formula	symmetry	system	measured	theory	remark	result
B11 TiCu	-	+2.25% shear strain between [110] and [001]	-	SOGGA	-	density of states within about 0.2 eV of the Fermi level 0.598 states/eV per atom; mean Fermi velocity 3.868 10⁵ m/s; energy relative to the unstrained cell 2.165 meV/atom; shear stress 2.244 GPa
Na2MgSnS4	I-42m	-	-	hybrid DFT (HSE06)	-	mean electron effective mass 0.29 m_e
carbon diselenide	R-3c	at 1 GPa	-	PBEsol+D4	-	volume 24 Å³/atom
SrYF5	C2/c	-	-	hybrid DFT (HSE06)	-	volume 14 Å³/atom
Sr2Au6Sn	C2/m	-	-	PET-OMat-S (machine-learned potential)	without LO-TO splitting	highest zone-center phonon frequency 155 cm-1
β-oxygen	-	+2% biaxial strain in the (0001) plane, other dimensions held	-	HSE06+D3	doubtful: two programs disagree under rVV10	hole mass (harmonic mean over directions) 5.098 m_e
ScPb2TaO6	I4/m	-	-	hybrid DFT (HSE06)	doubtful: it includes the strain energy of another functional's geometry	formation energy -2.4 eV/atom
phenacite-type zinc orthogermanate	-	-	band gap 4.68 eV	AM05	-	calculated smallest direct gap 2.203 eV